DFT results

formula; space group; functional; result
Al3Au8Cu2; #65; r2SCAN; density of states at the Fermi energy 0.30 per eV per atom
B2Ge2O8Sr; #62; r2SCAN; "E_hull 6 meV per atom; E_coh 5.85 eV atom⁻¹; ρ 4.13 g/cm3"
AgAu4Cu7; #12; r2SCAN; "color coordinate L* 84; redness (a*) 2; yellowness (b*) 8; C*ab 9"
Ce2NpP4Pu; #10; r2SCAN; "E_coh 5.27 eV atom⁻¹; ρ 7.40 g/cm3"
Au2Sr2Zn; #12; r2SCAN; heat of formation -0.68 eV atom⁻¹
Ac2MnNiO6; #12; r2SCAN+U; "fully spin-polarised energy range at the top of the valence band 0.60 eV; energy separation between the spin-up and spin-down conduction band minima 1.32 eV"
Ag3S8TeY3; #166; r2SCAN + SOC; "valence-band spin-splitting energy 0.00 meV; valence-band spin-splitting coefficient α 0.00 eV Å; spin splitting of the conduction band 0.00 meV; CB spin-splitting coefficient α 0.00 eV Å"
GaMnRuTa; #216; r2SCAN; "mean Bader effective charge QB of Ta 0.95 e; mean Bader effective charge QB of Mn 0.24 e; mean Bader effective charge QB of Ru -1.17 e; mean Bader effective charge QB of Ga -0.02 e"